[revPBE] (1 1 1)-oriented cubic Pr surface [Fm-3m, No. 225], 5.2 Å thin film: calculated band gap = 0.0 eV; vs experiment: bulk Pr (P63/mmc): band gap 0 eV (a metal, no gap)
[rVV10] monoclinic NbSnSeS3 [Pm, No. 6], 2D sheet, thickness of 2 layers: work function = 5.6 eV
[DFT-PBEsol] CoCuSi4 [R-3m], (11-20) surface, 5.8 Å film: mean distance to the nearest neighbour = 2.317 Å, distance between the film's outermost nuclei = 4.016 Å, shortest distance between two atoms = 2.255 Å
[DFT-PBE] (11-20)-oriented rhombohedral B2NP surface [R3m, No. 160], 5.8 Å thin film: electron affinity = 4.2 eV
[DFT-PBE] tetragonal Cs2IBr [P4/mmm, No. 123]: mean electronic relative permittivity = 3.053, long-wavelength refractive index (mean over directions) = 1.747, birefringence (extraordinary less ordinary index) = 0.006
[DFT-r2SCAN] monoclinic Ti3PtSi4 [Pm, No. 6]: density of states within about 0.4 eV of the Fermi level = 0.552 states/eV per atom
[DFT (LDA)] rhombohedral GaAlPSb [R3m, No. 160], Mg on the Al site, on 1 of 7 sublattice sites (remark: doubtful: it includes the strain energy of another functional's geometry): substitution energy = -0.3 eV
[DFT-r2SCAN] InBP2 [R3m]: density of states within about 0.4 eV of the Fermi level = 0.058 states/eV per atom
[DFT (LDA)] triclinic MnSb2F12 [P-1, No. 2], 2D sheet, thickness of 2 layers: largest spin moment on one atom = 4.829 μB
[DFT-HSE06] rhombohedral Sb2Te3 [R-3m, No. 166], 2D sheet, 1-layer-thick film: calculated band gap = 1.0 eV; vs experiment: bulk Sb2Te3 (R-3m): band gap 0.3 eV (300 K)
[TPSS] orthorhombic ScTiN2 [Pmmn, No. 59], In on the Ti site, on 1 of 8 sublattice sites: density of states within about 0.4 eV of the Fermi level = 0.274 states/eV per atom
[DFT (LDA)] HfMoSe4 [P-3m1], Sb substituting for Se (site 2 of 4), 12.5% Sb: density of states within about 0.4 eV of the Fermi level = 0.254 states/eV per atom